When a Zn atom (with a share of the trapped electrons; neighbours O at 1.91 Å; nearest metal Zn at 2.35 Å; 4.54 Å from the defect) at an O vacancy holding one H (charge -1; as H on metal; the missing O was bonded to 1 In, 2 Ga and 1 Zn; nearest metals Ga at 1.9 Å, Ga at 2.2 Å, In at 2.3 Å, Ga at 2.9 Å and Zn at 3.0 Å) in low-density a-InGaZnO4 model with ρ = 4.75 g·cm⁻³ is calculated with HSE06 ΔSCF on r2SCAN geometries (remark: not checked against measurements; a learned potential made the glass; metals trap two of the electrons, and in HSE06 such forms are almost never as stable as charge +1; without the cell's charged background, about 0.2 eV higher per unit of positive charge), the Zn 2p core-level binding energy shift relative to the Zn average in the defect-free film is 0.41 eV.